Simulation summary

monoclinic ZrO2, defect pair of chlorine at the oxygen position and a vacant oxygen site, charge +2, spin 1/2, on the O site with 3 Zr at a mean 2.09 Å and the O site with 3 Zr at a mean 2.09 Å, about C1 symmetry, nucleus: Zr with 6 O at 2.03 to 2.28 Å, 3.48 Å from the atom with the most spin | HSE (remark: not checked against measurements) | C_Q(⁹¹Zr) -56.4 MHz | η_EFG 0.50
HfZrO4 (space group Pc), F on O's site next to W on Hf's site, polar orthorhombic phase, Hf and Zr in alternate (001) planes, charge 0, spin 3/2, on the O site with 2 Hf and 1 Zr at a mean 2.11 Å, about C1 symmetry, nucleus: Zr with 7 O at 2.04 to 2.25 Å, 3.35 Å from the atom with the most spin | r²SCAN on HSE06 geometries (remark: not checked against measurements) | C_Q(⁹¹Zr) 15.6 MHz